Simulation summary

| Compound | Symmetry | Functional | ρ × λ (worst axis) [×10⁻¹⁶ Ω m²] |
|---|---|---|---|
| Zr2CuAg | P4mm | r²SCAN | 15.2 |
| HfCu4Zn4 | I4/mmm | r²SCAN | 18.6 |
| ordered TiGa<sub>0.2</sub>Al<sub>0.8</sub> | No. 123 | r²SCAN | 14.1 |
| CuAu<sub>6</sub>Zn<sub>3</sub> | No. 11 | r²SCAN | 14.1 |
| Ba<sub>2</sub>Eu<sub>3</sub>Si<sub>7</sub> | No. 189 | r²SCAN | 200 |
| CaTiPd<sub>6</sub> | No. 123 | r²SCAN | 16.1 |
| ZrRhPd | No. 8 | r²SCAN | 20.3 |
| NbRuPt<sub>2</sub> | No. 123 | r²SCAN | 12.9 |